DFT results

compound & space group & system & method & E$_{form}$ [eV/atom] & measured \\
\hline
CuAl$_3$O$_6$ & R32, #155 & - & DFT-r2SCAN & -2.61 & - \\
Ba$_2$(SO$_5$)(SO$_3$) & Pm, #6 & - & DFT-r2SCAN & -1.97 & BaSO4 (barite, Pnma): formation enthalpy = -1473 kJ/mol (298 K) \\
Tl2SnS2 & P-3m1 & - & r2SCAN+rVV10 & -0.42 & - \\
Sc$_2$Fe$_3$Sn & P-3m1, #164 & no spin & DFT-r2SCAN & 0.46 & - \\
Cu7Sn & Pmmn & no spin & DFT-r2SCAN & 0.04 & - \\
ZrNbAl & Amm2, #38 & - & DFT-r2SCAN & -0.35 & - \\
Cd$_3$AsI$_3$ & R3m, #160 & - & DFT-r2SCAN & -0.47 & - \\
La2AlO4 & P21/c & - & DFT-r2SCAN & -3.44 & - \\
Cu$_5$O$_4$F & P2$_1$/m, #11 & - & r2SCAN+rVV10 & -0.87 & - \\
Mn$_3$Ni$_{24}$Ge$_5$ & R-3m, #166 & - & DFT-r2SCAN & -0.22 & - \\
AgPtAuO$_2$ & Cmc2$_1$, #36 & - & DFT-r2SCAN & -0.37 & - \\
Al$_2$BiP & I-42d, #122 & - & r2SCAN+rVV10 & -0.30 & - \\
Bi$_3$InTe$_6$ & R3m, #160 & - & r2SCAN+rVV10 & -0.30 & - \\
Na$_2$V$_2$(PO$_4$)(SO$_4$)F$_3$ & F222, #22 & - & r2SCAN+U & -2.52 & - \\
Rb$_2$K$_2$TiSiF$_{12}$ & R-3m, #166 & - & DFT-r2SCAN & -3.46 & - \\
Pt$_{16}$B$_{15}$N$_{10}$ & P-4, #81 & no spin & DFT-r2SCAN & -0.43 & - \\
Ag$_4$NiTe$_4$ & P2$_1$/m, #11 & - & r2SCAN+rVV10 & -0.08 & - \\
SiS$_3$ & P-1, #2 & - & r2SCAN+rVV10 & -0.55 & - \\
NiCoSnO$_5$ & Cc, #9 & - & r2SCAN+U+rVV10 & -1.34 & - \\
Sc$_{16}$PtGa$_6$Al$_9$ & Fm-3m, #225 & - & DFT-r2SCAN & -0.56 & - \\
HfSiF$_8$ & P2$_1$, #4 & - & r2SCAN+rVV10 & -3.73 & - \\
ZnNiSb$_2$S$_5$ & Pbcm, #57 & - & r2SCAN+rVV10 & -0.29 & - \\
MnCoGa & I-4m2 & - & DFT-r2SCAN & 0.06 & - \\
CoPd$_3$Se$_4$ & P4$_2$/m, #84 & - & DFT-r2SCAN & -0.29 & - \\